We ran ωB97M-V//r2SCAN+rVV10 on the ligand transfer F* + SiBr(CH3)3 → Br* + SiF(CH3)3, which hands Br to a top Ga atom (originally bonded to 3 F and 2 O) on (010) surface of fluorinated β-Ga₂O₃, 11.6 F atoms/nm² (lateral cell area of 1.37 nm²) (remark: not checked against measurements; the surface is metastable, as it has a lower form) and found that its energy of the most strongly bound state found (relative to the separated reactants) is -2.15 eV.